DFT results

clean, distorted cubic TaN(100) surface, surface Ta atom (bonded to 5 N, and to N of the adsorbate; 0.5 Å below the adsorbate-free surface's top heavy atom; one of 3 alike) beside intact adsorbed Hf(NEtMe)4, adsorbate coverage of 0.65 per nm² / RPBE ΔSCF on r2SCAN+rVV10 geometries (remark: its lab check passed, but had no case like this; the thin slab distorts; the surface is metastable, as it has a lower form; the slab is probably too thin, so it may be 0.4 eV off; its calibration, in a metal, may not carry over) / Ta 4f7/2 binding energy (referenced to the Fermi level, calibrated to one measured line): 23.82 eV